First-principles data

r2SCAN+rVV10 run on YAg2In (Fm-3m), (110) surface, 4.9 Å film finished: surface energy = 1.2 J/m²
MACE-MPA-0 (machine-learned potential) run on Y2NiN2 (I4/mmm), (110) surface, 9.7 Å film finished: surface energy = 1.0 J/m²
r2SCAN+SOC run on Bi2 Cu1 O4(100) surface (I4/mmm), thickness t = 9.8 Å (remark: doubtful: it includes the strain energy of another functional's geometry) finished: surface energy = 0.7 J/m²
DFT (r2SCAN) run on Hf4VGa3 (I4/mcm), (100) surface, 10.4 Å film finished: surface energy = 2.1 J/m²